DFT results

[rev-vdW-DF2//r²SCAN+rVV10] 14.4 O per nm² adsorbed on fully Cl-capped Ge(111) (one Cl on every topmost Ge), reaction H2O(g) → O(surface) + H2(g), 1.25 nm² surface cell (remark: r2SCAN+rVV10 missed its lab check on metals; a rebuilt layer, which a real surface needn't reach): average reaction energy from zero to this coverage = 0.14 eV
[HSE06//r²SCAN+rVV10] initially bare Si(111), with adatoms and rest atoms (2×2), after adsorbing 10.4 I per nm², reaction HI(g) → I(surface) + 1/2 H2(g), 1.53 nm² cell (remark: r2SCAN+rVV10 missed its lab check on metals; a rebuilt layer, which a real surface needn't reach): average reaction energy from zero to this coverage = -0.97 eV